Simulation summary

According to WC, ordered InP0.5As0.25Sb0.25 (P3m1, trigonal) has an E_form of -0.1 eV per atom.
According to WC, BaHgSn (P-6m2) has a density of states within about 0.2 eV of the Fermi energy of 0.323 states/eV per atom and an average v_F of 3.268 10⁵ m/s.
According to HISS, ordered HgSe0.75Te0.25 (R-3m, rhombohedral) (remark: doubtful) has a density of states within about 0.2 eV of the Fermi energy of 0.361 states/eV per atom.
According to DFT-LDA, Nb2CSb MAX phase (P63/mmc) has a density of states within about 0.2 eV of the Fermi energy of 0.554 states/eV per atom.